Simulation summary

When Pt_5 cluster on β-Si3N4(10-10) with 4.5 NH2 and 4.5 NH groups per nm² (lowest form found, unreacted with the surface) is calculated with PBEsol (remark: the same calculation in r2SCAN+rVV10 missed its lab check; an atom lies within the surface; may include a change of the surface itself; a lower flat form between the capping groups may have been missed; the flat form isn't level), the energy gain per atom on clustering of isolated adatoms (positive if clustering is favourable) is 1.17 eV.